Calculated properties

Nb$_{2}$WCr (space group #123) by r²SCAN => average QTAIM charge of Nb 0.54 e, average QTAIM charge of W -0.93 e, average QTAIM charge of Cr -0.15 e
LaYMg$_{2}$Au$_{4}$ (space group #166) by r²SCAN => average QTAIM charge of La 1.61 e, average QTAIM charge of Y 1.76 e, average QTAIM charge of Mg 1.53 e, average QTAIM charge of Au -1.61 e
Cs3AsTe3 (space group C2/m) by r2SCAN+rVV10 => average QTAIM charge of Cs 0.77 e, average QTAIM charge of As 0.10 e, average QTAIM charge of Te -0.80 e
SrSc$_{4}$Te$_{6}$ (space group #63) by r2SCAN+rVV10 => average QTAIM charge of Sr 1.47 e, average QTAIM charge of Sc 1.61 e, average QTAIM charge of Te -1.32 e
LiTiNiAl (space group #216) by r²SCAN => average QTAIM charge of Li 0.81 e, average QTAIM charge of Ti 1.21 e, average QTAIM charge of Ni -2.84 e, average QTAIM charge of Al 0.82 e
Ba2PtO4 (space group I4/mmm) by r²SCAN => average QTAIM charge of Ba 1.56 e, average QTAIM charge of Pt 1.55 e, average QTAIM charge of O -1.17 e
YNi$_{4}$ZnGa$_{2}$ (space group #166) by r²SCAN => average QTAIM charge of Y 1.70 e, average QTAIM charge of Ni -0.54 e, average QTAIM charge of Zn 0.24 e, average QTAIM charge of Ga 0.11 e
KOsOF$_{4}$ (space group #12) by r²SCAN => average QTAIM charge of K 0.92 e, average QTAIM charge of Os 2.62 e, average QTAIM charge of O -0.94 e, average QTAIM charge of F -0.65 e
C$_{7}$H$_{16}$N$_{2}$O$_{4}$ (space group #4) by r2SCAN+rVV10 => average QTAIM charge of C 0.59 e, average QTAIM charge of H 0.21 e, average QTAIM charge of O -1.28 e, average QTAIM charge of N -1.19 e
ZnSc2(SeO3)4 (space group Pc) by r²SCAN => average QTAIM charge of Zn 1.41 e, average QTAIM charge of Sc 2.17 e, average QTAIM charge of Se 2.13 e, average QTAIM charge of O -1.19 e
ZnAu$_{2}$F$_{8}$ (space group #14) by r²SCAN => average QTAIM charge of Zn 1.57 e, average QTAIM charge of Au 1.58 e, average QTAIM charge of F -0.59 e
YB (space group #63) by r2SCAN+rVV10 => average QTAIM charge of Y 1.19 e, average QTAIM charge of B -1.19 e
HfPd5 (space group C2/m) by r²SCAN => average QTAIM charge of Hf 1.87 e, average QTAIM charge of Pd -0.37 e
Cs3GdF6 (space group I4/m) by r²SCAN => average QTAIM charge of Cs 0.92 e, average QTAIM charge of Gd 2.30 e, average QTAIM charge of F -0.84 e
Sc$_{4}$CPSe$_{2}$ (space group #10) by r²SCAN => average QTAIM charge of Sc 1.71 e, average QTAIM charge of C -2.23 e, average QTAIM charge of P -1.85 e, average QTAIM charge of Se -1.37 e
Sc2MgPt4Zn (space group R-3m) by r²SCAN => average QTAIM charge of Sc 1.70 e, average QTAIM charge of Mg 1.62 e, average QTAIM charge of Pt -1.38 e, average QTAIM charge of Zn 0.52 e
Ba$_{2}$BiFeSe$_{5}$ (space group #62) by r2SCAN+rVV10 => average QTAIM charge of Ba 1.47 e, average QTAIM charge of Bi 1.12 e, average QTAIM charge of Fe 0.98 e, average QTAIM charge of Se -1.01 e
FePt$_{9}$Sn$_{2}$ (space group #123) by r²SCAN => average QTAIM charge of Fe 1.08 e, average QTAIM charge of Pt -0.40 e, average QTAIM charge of Sn 1.24 e
Eu2Cu5Al5 (space group Pmmm) by r²SCAN => average QTAIM charge of Eu 1.29 e, average QTAIM charge of Cu -1.16 e, average QTAIM charge of Al 0.64 e
SrRhGa$_{4}$ (space group #51) by r²SCAN => average QTAIM charge of Sr 1.33 e, average QTAIM charge of Rh -1.13 e, average QTAIM charge of Ga -0.05 e
LaThN2 (space group R-3m) by r²SCAN => average QTAIM charge of La 1.58 e, average QTAIM charge of Th 2.19 e, average QTAIM charge of N -1.88 e
Ti2Te3 (space group R-3) by r2SCAN+rVV10 => average QTAIM charge of Ti 1.38 e, average QTAIM charge of Te -0.92 e
MgPuF$_{5}$ (space group #15) by r2SCAN+U => average QTAIM charge of Mg 1.80 e, average QTAIM charge of Pu 2.35 e, average QTAIM charge of F -0.83 e
RhIrAsO6 (space group P-31c) by r²SCAN => average QTAIM charge of Rh 1.51 e, average QTAIM charge of Ir 1.83 e, average QTAIM charge of As 2.77 e, average QTAIM charge of O -1.02 e